Calculated properties

MACE-MPA-0 (machine-learned potential) run on Ti3NbCo8 in R3m, -1.5% biaxial strain in the (11-20) plane finished: strain energy = 5.355 meV atom⁻¹, average of the two in-plane principal stresses (tension taken as positive) = -4.650 GPa
rev-vdW-DF2 run on PNbC2 in P6_3mc finished: volume = 11.8 Å³ per atom
PBE+D3(BJ) run on AlB3N2P2 in P3m1 finished: formation energy from the elements = -0.26 eV per atom
GW (G₀W₀@PBE) run on LiAsO2 in R-3m finished: theoretical Eg^dir = 2.294 eV
SevenNet-0 (machine-learned potential) run on VRu2TaO8 in Cmm2 finished: volume = 11.1 Å³ per atom
PET-OMat-S (machine-learned potential) run on CsZn2Al2 in I4/mmm finished: volume = 25.7 Å³ per atom
revPBE+D3(BJ) run on Zn3SSeTe in Cm, -0.8% uniaxial strain along [010] finished: theoretical VBM–CBM gap = 1.31 eV
r2SCAN+D3(BJ) run on SrBaDySbO6 in F-43m finished: N(E) within ~0.2 eV of EF = 0.670 states/eV per atom, spin polarisation in the vicinity of the Fermi level = -100 %, largest on-site spin moment = 4.826 μB
PBEsol run on Ga5AlN6 in P3m1, -1% uniaxial strain along [11-20] finished: mean lateral strain ε_lat = 0.241 %
PBE run on ordered AlP0.5As0.5 in P2_13 (remark: doubtful) finished: static εr = 17.6
PBEsol run on Zn2SSe in Pmn21, -0.8% biaxial strain in the (010) plane (remark: without LO-TO splitting) finished: ω_max(Γ) = 326 cm^-1
MACE-MPA-0 (machine-learned potential) run on wolframite-type ScTaO4 in P2/c finished: energy relative to the P-4m2 phase = -155.9 meV atom⁻¹
PBEsol run on m-ZrO2, -2% biaxial strain in the (001) plane finished: strain energy = 11.89 meV atom⁻¹, average of the two in-plane principal stresses (tension taken as positive) = -8.076 GPa
revPBE+D3(BJ) run on wurtzite AlAs in P63mc, +3% biaxial strain in the (0001) plane, other dimensions held finished: lowest ω_opt(Γ) (< 0 if imaginary) = 71.36 cm^-1
MACE-MPA-0 (machine-learned potential) run on Ga5Al2SbAs6 in R3m finished: volume = 24.5 Å³ per atom
PET-MAD-S 1.6 (machine-learned potential) run on Sn4Ge5C in R3m finished: C44 = 21.61 GPa